Computed values

We ran DFT (PBEsol) on Al2CS [I-42d] and found that its polycrystalline shear modulus in the Voigt-Reuss-Hill approximation is 66.76 GPa, its E_VRH is 168.2 GPa, its elastic tensor component C11 is 174.5 GPa, its elastic tensor component C12 is 85.49 GPa and its elastic tensor component C13 is 90.63 GPa. When Hg₃BeSe₂Te₂ [Pmm2] is calculated with PET-MAD-S 1.6 (machine-learned potential), the polycrystalline shear modulus in the Voigt-Reuss-Hill approximation is 18.04 GPa, the E_VRH is 48.01 GPa, the Poisson's ratio (Hill) is 0.331, the aggregate compressional wave velocity V_P is 3.118 km s⁻¹, the isotropic aggregate V_S is 1.568 km s⁻¹ and the θ_D from elastic constants is 170.4 K. We ran PET-OMat-S (machine-learned potential) on Ir2PtNiSi4 [Amm2] and found that its polycrystalline shear modulus in the Voigt-Reuss-Hill approximation is 72.14 GPa, its E_VRH is 193.3 GPa, its Poisson's ratio (Hill) is 0.340, its aggregate compressional wave velocity V_P is 5.082 km s⁻¹, its isotropic aggregate V_S is 2.504 km s⁻¹ and its θ_D from elastic constants is 351.2 K. When Pt4Ag3Sn [I4/mmm] is calculated with MACE-MPA-0 (machine-learned potential), the polycrystalline shear modulus in the Voigt-Reuss-Hill approximation is 44.08 GPa, the E_VRH is 119.7 GPa, the elastic tensor component C11 is 187.8 GPa, the elastic tensor component C12 is 118.1 GPa, the elastic tensor component C13 is 121.8 GPa and the elastic tensor component C33 is 167.3 GPa. When HfSeS₄ [P2/m] is calculated with PET-OMAD-S+D3(BJ) (machine-learned potential), the polycrystalline shear modulus in the Voigt-Reuss-Hill approximation is 28.85 GPa, the E_VRH is 71.58 GPa and the Poisson's ratio (Hill) is 0.240. When Co₅Cr [P4/mmm] is calculated with MEAM (force field), the polycrystalline shear modulus in the Voigt-Reuss-Hill approximation is 71.42 GPa, the E_VRH is 191.0 GPa, the total-energy difference E − E_Cmmm is -6.75 meV/atom, the Poisson's ratio (Hill) is 0.337, the aggregate compressional wave velocity V_P is 5.810 km s⁻¹ and the isotropic aggregate V_S is 2.881 km s⁻¹. When Ni₄PtPd₂Fe [Pmmm] is calculated with PET-OMat-S (machine-learned potential), the polycrystalline shear modulus in the Voigt-Reuss-Hill approximation is 76.57 GPa, the E_VRH is 200.1 GPa, the Poisson's ratio (Hill) is 0.306, the aggregate compressional wave velocity V_P is 4.913 km s⁻¹, the isotropic aggregate V_S is 2.596 km s⁻¹ and the θ_D from elastic constants is 369.7 K. We ran PET-OMat-S (machine-learned potential) on V2CSb [P63/mmc] and found that its polycrystalline shear modulus in the Voigt-Reuss-Hill approximation is 60.44 GPa, its E_VRH is 159.5 GPa, its elastic tensor component C11 is 236.9 GPa, its elastic tensor component C12 is 114.2 GPa, its elastic tensor component C13 is 105.0 GPa and its elastic tensor component C33 is 204.6 GPa. We ran Stillinger-Weber (force field) on ordered Hg₀.₅Zn₀.₅S [P6₃mc] (same cell size and shape as HgZnSe₂) and found that its polycrystalline shear modulus in the Voigt-Reuss-Hill approximation is 28.88 GPa, its E_VRH is 73.57 GPa, its elastic tensor component C11 is 96.66 GPa, its elastic tensor component C12 is 37.16 GPa, its elastic tensor component C13 is 30.42 GPa and its elastic tensor component C33 is 97.84 GPa. We ran PET-MAD-S 1.6 (machine-learned potential) on SnGe5Se5Te [P3m1] and found that its polycrystalline shear modulus in the Voigt-Reuss-Hill approximation is 20.39 GPa, its E_VRH is 49.78 GPa, its elastic tensor component C11 is 78.56 GPa, its elastic tensor component C12 is 20.35 GPa, its elastic tensor component C13 is 23.14 GPa and its elastic tensor component C33 is 24.52 GPa. We ran MACE-MPA-0 (machine-learned potential) on GaAu₂CoSc₄ [R3̄m] and found that its polycrystalline shear modulus in the Voigt-Reuss-Hill approximation is 31.40 GPa, its E_VRH is 83.83 GPa, its elastic tensor component C11 is 127.9 GPa, its elastic tensor component C12 is 71.13 GPa, its elastic tensor component C13 is 52.86 GPa and its elastic tensor component C33 is 152.8 GPa. We ran EAM (force field) on NiCu₃Co₄ [Immm] and found that its polycrystalline shear modulus in the Voigt-Reuss-Hill approximation is 65.03 GPa, its E_VRH is 171.4 GPa, its Poisson's ratio (Hill) is 0.318, its aggregate compressional wave velocity V_P is 5.238 km s⁻¹, its isotropic aggregate V_S is 2.706 km s⁻¹ and its θ_D from elastic constants is 401.5 K. When GaInY₂C₂O₂ [P3m1] is calculated with SevenNet-0+D3(BJ) (machine-learned potential), the polycrystalline shear modulus in the Voigt-Reuss-Hill approximation is 45.51 GPa, the E_VRH is 124.1 GPa, the elastic tensor component C11 is 251.3 GPa, the elastic tensor component C12 is 119.9 GPa, the elastic tensor component C13 is 109.1 GPa and the elastic tensor component C33 is 194.2 GPa. We ran PET-MAD-S 1.6 (machine-learned potential) on La₃AsS [P2₁/m] and found that its polycrystalline shear modulus in the Voigt-Reuss-Hill approximation is 35.27 GPa, its E_VRH is 87.83 GPa, its Poisson's ratio (Hill) is 0.245, its aggregate compressional wave velocity V_P is 4.231 km s⁻¹, its isotropic aggregate V_S is 2.459 km s⁻¹ and its θ_D from elastic constants is 261.9 K. When UCuSb [P63/mmc] is calculated with MACE-MPA-0 (machine-learned potential) (remark: doubtful: the cell is unstable against strain in DFT), the polycrystalline shear modulus in the Voigt-Reuss-Hill approximation is 26.21 GPa, the E_VRH is 71.40 GPa, the elastic tensor component C11 is 112.7 GPa, the elastic tensor component C12 is 94.16 GPa, the elastic tensor component C13 is 57.47 GPa and the elastic tensor component C33 is 134.7 GPa. When HfIr7 [Fm-3m] is calculated with GFN1-xTB (tight binding), the polycrystalline shear modulus in the Voigt-Reuss-Hill approximation is 92.32 GPa, the E_VRH is 232.6 GPa, the elastic tensor component C11 is 256.6 GPa, the elastic tensor component C12 is 114.0 GPa, the elastic tensor component C44 is 109.8 GPa and the Poisson's ratio (Hill) is 0.260. When GeBi₂Sb₂Se₇ [P3̄m1] is calculated with DFT-LDA, the polycrystalline shear modulus in the Voigt-Reuss-Hill approximation is 31.89 GPa, the E_VRH is 78.66 GPa, the elastic tensor component C11 is 105.7 GPa, the elastic tensor component C12 is 27.38 GPa, the elastic tensor component C13 is 31.39 GPa and the elastic tensor component C33 is 62.35 GPa. We ran N12 on Be₂CdMgTe₄ [P3m1] and found that its polycrystalline shear modulus in the Voigt-Reuss-Hill approximation is 18.38 GPa, its E_VRH is 47.98 GPa, its elastic tensor component C11 is 65.77 GPa, its elastic tensor component C12 is 24.72 GPa and its elastic tensor component C13 is 23.74 GPa. We ran SevenNet-0 (machine-learned potential) on Ti₂Mg₂SrO₇ [Cm] (50% unlike-species pairs, Cm ordering) and found that its polycrystalline shear modulus in the Voigt-Reuss-Hill approximation is 61.54 GPa, its E_VRH is 159.5 GPa, its maximum zone-centre vibrational frequency of the computational cell is 774.5 cm^-1, its energy relative to the Imm2 ordering is 72.46 meV/atom, its Poisson's ratio (Hill) is 0.296 and its aggregate compressional wave velocity V_P is 7.203 km s⁻¹. We ran PET-OMat-S (machine-learned potential) on CoMg₂As₂O₈ [P1̄] and found that its polycrystalline shear modulus in the Voigt-Reuss-Hill approximation is 36.16 GPa, its E_VRH is 92.35 GPa, its Poisson's ratio (Hill) is 0.277, its aggregate compressional wave velocity V_P is 5.502 km s⁻¹, its isotropic aggregate V_S is 3.056 km s⁻¹ and its θ_D from elastic constants is 434.2 K. We ran r²SCAN+D3(BJ) on C4H12Cl2CuN20 [P4nc] and found that its polycrystalline shear modulus in the Voigt-Reuss-Hill approximation is 10.89 GPa, its E_VRH is 27.98 GPa, its elastic tensor component C11 is 34.95 GPa, its elastic tensor component C12 is 23.80 GPa, its elastic tensor component C13 is 12.74 GPa and its elastic tensor component C33 is 30.40 GPa. When NbLaCa₂O₆ [C2/m] is calculated with MACE-MPA-0 (machine-learned potential), the polycrystalline shear modulus in the Voigt-Reuss-Hill approximation is 46.56 GPa, the E_VRH is 124.0 GPa, the Poisson's ratio (Hill) is 0.332, the aggregate compressional wave velocity V_P is 6.335 km s⁻¹, the isotropic aggregate V_S is 3.179 km s⁻¹ and the θ_D from elastic constants is 433.3 K. When Cu₂BeSiTeSe₃ [Pm] is calculated with PET-OMat-S (machine-learned potential), the polycrystalline shear modulus in the Voigt-Reuss-Hill approximation is 19.70 GPa, the E_VRH is 52.88 GPa, the maximum zone-centre vibrational frequency of the computational cell is 567.3 cm^-1, the relative energy vs. the P1 ordering with 67% heteroatomic pairs is 101.1 meV/atom, the Poisson's ratio (Hill) is 0.342 and the aggregate compressional wave velocity V_P is 4.037 km s⁻¹. When IrNdSb [I4₁md] is calculated with SevenNet-l3i5 (machine-learned potential), the polycrystalline shear modulus in the Voigt-Reuss-Hill approximation is 12.62 GPa, the E_VRH is 36.31 GPa, the elastic tensor component C11 is 108.8 GPa, the elastic tensor component C12 is 77.24 GPa, the elastic tensor component C13 is 96.91 GPa and the elastic tensor component C33 is 178.5 GPa.